Calculated properties

Calculations on TiO2 (rutile) ((101) film strained 50% of the way to the lattice of SnO2, space group P1, the ideal rutile cell's axes) with LDA (remark: the same calculation in PBEsol on the r2SCAN+rVV10 structure missed its lab check; its symmetry isn't settled) yield a high-frequency dielectric constant along a of 7.07, a high-frequency dielectric constant along b of 7.09 and a cc component of the high-frequency dielectric tensor ε_∞ of 8.84.

With PBEsol, we obtain for anatase TiO2:Zn (1 Zn replacing Ti, 1 O vacancy, 12-formula-unit cell) (most stable configuration found, fully relaxed cell, Cm symmetry, parent anatase axes a ≤ b) (remark: the same calculation in PBEsol on the r2SCAN+rVV10 structure missed its lab check) a high-frequency dielectric constant along a of 6.37, a high-frequency dielectric constant along b of 5.86 and a cc component of the high-frequency dielectric tensor ε_∞ of 5.89.

With LDA, we obtain for RP-phase Sr2TiO4 co-doped with 1 K at the Sr site and 1 Ta at the Ti site per 4 f.u. (lowest arrangement found, stress-free, space group Pmm2, the ideal Ruddlesden-Popper cell's axes a ≤ b) (remark: the same calculation in PBEsol on the r2SCAN+rVV10 structure missed its lab check) a high-frequency dielectric constant along a of 4.91, a high-frequency dielectric constant along b of 4.91 and a cc component of the high-frequency dielectric tensor ε_∞ of 4.65.

With PBEsol on r2SCAN+rVV10 geometries, we obtain for perovskite-type BaSnO3 (epitaxial (001) film, +2% in-plane biaxial strain, P4/mmm symmetry, axes a_pc ≤ b_pc) (remark: this method missed its lab check) a high-frequency dielectric constant along a of 5.22, a high-frequency dielectric constant along b of 5.22 and a cc component of the high-frequency dielectric tensor ε_∞ of 5.12.

Calculations on rutile TiO2 with 1 Ti replaced by Sc and 1 O by F in a supercell of 16 formula units (stress-free Cm structure, most stable atomic arrangement found, ideal rutile cell setting (a ≤ b)) with PBEsol (remark: the same calculation in PBEsol on the r2SCAN+rVV10 structure missed its lab check) yield a high-frequency dielectric constant along a of 6.85, a high-frequency dielectric constant along b of 6.85 and a cc component of the high-frequency dielectric tensor ε_∞ of 8.19.

With PBEsol, we obtain for rutile TiO2 ((111) film at +1% biaxial strain, space group C2, the ideal rutile cell's axes a ≤ b) (remark: the same calculation in PBEsol on the r2SCAN+rVV10 structure missed its lab check) a high-frequency dielectric constant along a of 7.07, a high-frequency dielectric constant along b of 7.07 and a cc component of the high-frequency dielectric tensor ε_∞ of 8.71.

With PBEsol on r2SCAN+rVV10 geometries, we obtain for the 8-formula-unit anatase TiO2 supercell with 1 Sn substituted for Ti (P-42m film, (001) orientation, biaxial strain of -2%, a ≤ b along the ideal anatase axes) (remark: this method missed its lab check; its symmetry isn't settled) a high-frequency dielectric constant along a of 6.33, a high-frequency dielectric constant along b of 6.33 and a cc component of the high-frequency dielectric tensor ε_∞ of 5.81.

Calculations on a rutile TiO2 supercell (8 formula units) containing 2 oxygen vacancies and 2 Mg substituting for Ti (lowest-energy configuration found, relaxed to zero stress, space group P1, parent rutile axes with a ≤ b) with LDA (remark: the same calculation in PBEsol on the r2SCAN+rVV10 structure missed its lab check; the rutile cell is probably only metastable) yield a high-frequency dielectric constant along a of 5.12, a high-frequency dielectric constant along b of 5.24 and a cc component of the high-frequency dielectric tensor ε_∞ of 5.36.

With PBEsol on r2SCAN+rVV10 geometries, we obtain for perovskite CaZrO3 ((111) film at -2% biaxial strain, space group P21/c, pseudocubic axes a ≤ b ≤ c) (remark: this method missed its lab check) a high-frequency dielectric constant along a of 4.62, a high-frequency dielectric constant along b of 4.72 and a cc component of the high-frequency dielectric tensor ε_∞ of 4.72.

Calculations on the 8-formula-unit anatase TiO2 supercell with 1 Zr substituted for Ti ((001) film at -2% biaxial strain, space group P2, the ideal anatase cell's axes a ≤ b) with LDA (remark: the same calculation in PBEsol on the r2SCAN+rVV10 structure missed its lab check; its symmetry isn't settled) yield a high-frequency dielectric constant along a of 6.50, a high-frequency dielectric constant along b of 6.50 and a cc component of the high-frequency dielectric tensor ε_∞ of 5.84.

Calculations on Ruddlesden-Popper Sr4Ti3O10 ((001) film clamped to the lattice of SrRuO3, space group Cmce, the ideal Ruddlesden-Popper cell's axes a ≤ b) with LDA (remark: the same calculation in PBEsol on the r2SCAN+rVV10 structure missed its lab check; its symmetry isn't settled) yield a high-frequency dielectric constant along a of 5.75, a high-frequency dielectric constant along b of 5.75 and a cc component of the high-frequency dielectric tensor ε_∞ of 5.54.

With LDA, we obtain for rock-salt MgO with 1 Be for Mg in 16 formula units ((001) film at +2% biaxial strain, space group Cm, pseudocubic axes a ≤ b) (remark: the same calculation in PBEsol on the r2SCAN+rVV10 structure missed its lab check) a high-frequency dielectric constant along a of 3.18, a high-frequency dielectric constant along b of 3.18 and a cc component of the high-frequency dielectric tensor ε_∞ of 3.12.

Calculations on anatase TiO2 with 2 La for Ti and 2 interstitial H in 8 formula units (lowest arrangement found, stress-free, space group P-1, the ideal anatase cell's axes a ≤ b) with LDA (remark: the same calculation in PBEsol on the r2SCAN+rVV10 structure missed its lab check; the anatase cell is partly reconstructed) yield a high-frequency dielectric constant along a of 5.59, a high-frequency dielectric constant along b of 5.18 and a cc component of the high-frequency dielectric tensor ε_∞ of 4.97.

Calculations on Ruddlesden-Popper-type Sr3Ti2O7 with barium substituting for 2 of the strontium atoms in 2 formula units (lowest arrangement found, stress-free, space group I4/mmm, the ideal Ruddlesden-Popper cell's axes a ≤ b) with PBEsol (remark: the same calculation in PBEsol on the r2SCAN+rVV10 structure missed its lab check) yield a high-frequency dielectric constant along a of 5.66, a high-frequency dielectric constant along b of 5.66 and a cc component of the high-frequency dielectric tensor ε_∞ of 5.33.

Calculations on Sr-site-substituted SrTiO3 in the perovskite structure (3 Ba per 4 f.u.) (lowest arrangement found, (110) film clamped to the lattice of SrRuO3, space group Pmm2, pseudocubic axes a ≤ b) with PBEsol on r2SCAN+rVV10 geometries (remark: this method missed its lab check; for one orientation of the dopants) yield a high-frequency dielectric constant along a of 6.03, a high-frequency dielectric constant along b of 6.03 and a cc component of the high-frequency dielectric tensor ε_∞ of 6.40.

With PBEsol, we obtain for (Al, Nb) co-doped Ruddlesden-Popper Sr4Ti3O10 (1 Al and 1 Nb on Ti sites per 2 formula units) (lowest arrangement found, stress-free, space group Cmmm, the ideal Ruddlesden-Popper cell's axes a ≤ b) (remark: the same calculation in PBEsol on the r2SCAN+rVV10 structure missed its lab check; its symmetry isn't settled) a high-frequency dielectric constant along a of 5.29, a high-frequency dielectric constant along b of 5.29 and a cc component of the high-frequency dielectric tensor ε_∞ of 5.06.

With LDA, we obtain for TiO2 (rutile) ((001) film strained to 50% of the lattice mismatch with WO2, space group I-4, ideal rutile axes with a ≤ b) (remark: the same calculation in PBEsol on the r2SCAN+rVV10 structure missed its lab check) a high-frequency dielectric constant along a of 6.63, a high-frequency dielectric constant along b of 6.63 and a cc component of the high-frequency dielectric tensor ε_∞ of 8.59.

Calculations on rutile TiO2 with 1 Pb for Ti and 1 O vacancy in 12 formula units (lowest arrangement found, stress-free, space group Pm, the ideal rutile cell's axes a ≤ b) with LDA (remark: the same calculation in PBEsol on the r2SCAN+rVV10 structure missed its lab check; the rutile cell is partly reconstructed; the rutile cell can't hold a distortion that may lower it) yield a high-frequency dielectric constant along a of 6.96, a high-frequency dielectric constant along b of 6.96 and a cc component of the high-frequency dielectric tensor ε_∞ of 8.00.

Calculations on rutile TiO2 with 4 In for Ti and 2 O vacancies in 8 formula units (lowest arrangement found, stress-free, space group Imma, the ideal rutile cell's axes a ≤ b) with LDA (remark: the same calculation in PBEsol on the r2SCAN+rVV10 structure missed its lab check; the rutile cell is probably only metastable) yield a high-frequency dielectric constant along a of 4.69, a high-frequency dielectric constant along b of 4.69 and a cc component of the high-frequency dielectric tensor ε_∞ of 5.37.

Calculations on perovskite-type SrTiO3 ((111) layer biaxially strained by -2%, P-1 space group, pseudocubic axes a, b, c sorted from shortest to longest) with PBEsol (remark: the same calculation in PBEsol on the r2SCAN+rVV10 structure missed its lab check) yield a high-frequency dielectric constant along a of 6.29, a high-frequency dielectric constant along b of 6.30 and a cc component of the high-frequency dielectric tensor ε_∞ of 6.29.

With LDA, we obtain for perovskite CaTiO3 with 2 Zr for Ti in 8 formula units (one quasi-random cell, stress-free, space group P21, pseudocubic axes a ≤ b ≤ c) (remark: the same calculation in PBEsol on the r2SCAN+rVV10 structure missed its lab check; functionals give different space groups) a high-frequency dielectric constant along a of 5.81, a high-frequency dielectric constant along b of 5.65 and a cc component of the high-frequency dielectric tensor ε_∞ of 5.76.

Calculations on TiO2 (rutile) ((101) film strained 25% of the way to the lattice of IrO2, space group P21/c, the ideal rutile cell's axes) with PBEsol on r2SCAN+rVV10 geometries (remark: this method missed its lab check) yield a high-frequency dielectric constant along a of 7.45, a high-frequency dielectric constant along b of 7.39 and a cc component of the high-frequency dielectric tensor ε_∞ of 8.84.

Calculations on rutile TiO2 with 1 Pb for Ti and 2 F for O in 8 formula units (lowest arrangement found, stress-free, space group Imm2, the ideal rutile cell's axes a ≤ b) with LDA (remark: the same calculation in PBEsol on the r2SCAN+rVV10 structure missed its lab check) yield a high-frequency dielectric constant along a of 5.89, a high-frequency dielectric constant along b of 5.89 and a cc component of the high-frequency dielectric tensor ε_∞ of 6.49.

With PBEsol on r2SCAN+rVV10 geometries, we obtain for perovskite-type BaZrO3 ((110) film at +2% biaxial strain, space group Ibam, pseudocubic axes a ≤ b) (remark: this method missed its lab check) a high-frequency dielectric constant along a of 4.95, a high-frequency dielectric constant along b of 4.95 and a cc component of the high-frequency dielectric tensor ε_∞ of 4.93.

With LDA, we obtain for TiO2 (rutile) ((100) film clamped to the lattice of RhO2, space group Pnn2, the ideal rutile cell's axes) (remark: the same calculation in PBEsol on the r2SCAN+rVV10 structure missed its lab check) a high-frequency dielectric constant along a of 7.69, a high-frequency dielectric constant along b of 7.48 and a cc component of the high-frequency dielectric tensor ε_∞ of 8.14.

Calculations on the Ruddlesden-Popper phase Sr2ZrO4 ((001) film, 0% epitaxial strain, P42/ncm phase, ideal RP cell axes, a ≤ b) with LDA (remark: the same calculation in PBEsol on the r2SCAN+rVV10 structure missed its lab check) yield a high-frequency dielectric constant along a of 4.23, a high-frequency dielectric constant along b of 4.23 and a cc component of the high-frequency dielectric tensor ε_∞ of 4.18.

Calculations on perovskite-type SrSnO3 ((110)-oriented film under 0% biaxial strain, Pnma phase, pseudocubic axes with a ≤ b) with r2SCAN+rVV10 (remark: not checked against measurements; functionals give different space groups; from finite fields, so perhaps 2-3% low) yield a high-frequency dielectric constant along a of 3.98, a high-frequency dielectric constant along b of 3.95 and a cc component of the high-frequency dielectric tensor ε_∞ of 3.86.

With LDA, we obtain for Ti-site-substituted SrTiO3 in the perovskite structure (1 Zr per 4 f.u.) ((110) film, 0% epitaxial strain, P1 structure, pseudocubic cell with a ≤ b) (remark: the same calculation in PBEsol on the r2SCAN+rVV10 structure missed its lab check; for one orientation of the dopants) a high-frequency dielectric constant along a of 5.67, a high-frequency dielectric constant along b of 5.68 and a cc component of the high-frequency dielectric tensor ε_∞ of 5.64.

Calculations on the Ruddlesden-Popper phase Sr2TiO4 (SG I4/mmm, stress = 0, ideal RP axes a ≤ b) with PBEsol on r2SCAN+rVV10 geometries (remark: this method missed its lab check) yield a high-frequency dielectric constant along a of 5.14, a high-frequency dielectric constant along b of 5.14 and a cc component of the high-frequency dielectric tensor ε_∞ of 4.82.

With LDA, we obtain for rutile TiO2 with 2 Sc for Ti and 2 F for O in 8 formula units (lowest arrangement found, stress-free, space group P1, the ideal rutile cell's axes a ≤ b) (remark: the same calculation in PBEsol on the r2SCAN+rVV10 structure missed its lab check) a high-frequency dielectric constant along a of 5.88, a high-frequency dielectric constant along b of 5.87 and a cc component of the high-frequency dielectric tensor ε_∞ of 6.70.

Calculations on Al-substituted rutile TiO2 (8-f.u. supercell, 2 Al_Ti, 1 oxygen vacancy) (Cm configuration, lowest in energy of those found, (110) film with in-plane lattice 50% of the way from unstrained to IrO2-matched, axes in the ideal rutile setting, b ≥ a) with PBEsol (remark: the same calculation in PBEsol on the r2SCAN+rVV10 structure missed its lab check) yield a high-frequency dielectric constant along a of 5.61, a high-frequency dielectric constant along b of 5.61 and a cc component of the high-frequency dielectric tensor ε_∞ of 6.38.

Calculations on perovskite SrTiO3 with 1 Sc for Ti and 1 Nb for Ti in 4 formula units (lowest arrangement found, stress-free, space group P1, pseudocubic axes a ≤ b ≤ c) with PBEsol (remark: the same calculation in PBEsol on the r2SCAN+rVV10 structure missed its lab check) yield a high-frequency dielectric constant along a of 5.44, a high-frequency dielectric constant along b of 5.45 and a cc component of the high-frequency dielectric tensor ε_∞ of 5.56.